Calculated properties

crystal & symmetry & system & theory & remark & result \\
\hline
Sr$_4$FeSbO$_8$ & Cmmm & As-on-O substitution (As$_{O}$) (next to 1 Fe), 1 out of 16 & r2SCAN+rVV10 & not the ground state & total spin moment per cell 9 μB; largest local magnetic moment (spin contribution) 3.961 μB \\
Ag$_2$TcI$_6$ (silver technetium iodide) & R$\bar{3}$ & Re-on-Tc substitution (Re$_{Tc}$), 1 out of 4 & PBEsol & doubtful: the cells may be in different spin or electronic states, so their differences needn't come from the stated change & total spin moment per cell 0.001 μB \\
Mg3N2 & Ia-3 & Ge substituting for N (site 2 of 2), 1 in 16 & r2SCAN+rVV10 & - & total spin moment per cell 1 μB; largest local magnetic moment (spin contribution) 0.256 μB \\
KCu2NbSe4 & Pm & Sb substituting for Se (next to 1 Cu and 1 Nb), 1 in 16 & EV93 & - & total spin moment per cell 0.997 μB; largest local magnetic moment (spin contribution) 0.252 μB \\
Ga2S2Te & I41md & Mo substituting for Ga, 1 in 16 & PBEsol & doubtful: the run may have ended in a false, metastable or unconverged electronic or spin state & total spin moment per cell 1 μB; largest local magnetic moment (spin contribution) 0.587 μB \\
ordered Hf$_{0.75}$Zr$_{0.25}$S$_{1.25}$Te$_{0.75}$ & Pm & neutral Hf monovacancy (V$_{Hf}$) (4-fold site), 24-atom supercell & r2SCAN+rVV10 & - & total spin moment per cell 0.000 μB; largest local magnetic moment (spin contribution) 0.000 μB \\
MgAl4O7 & C2/c & neutral Al vacancy (site 1 of 2), 48-atom cell & r2SCAN & - & total spin moment per cell 3 μB; largest local magnetic moment (spin contribution) 0.731 μB \\
SrMoN$_3$ (strontium molybdenum nitride) & P1 & Ge-on-N substitution (Ge$_{N}$) (site 4 of 6), 1 out of 18 & r2SCAN & - & total spin moment per cell 1 μB; largest local magnetic moment (spin contribution) 0.286 μB \\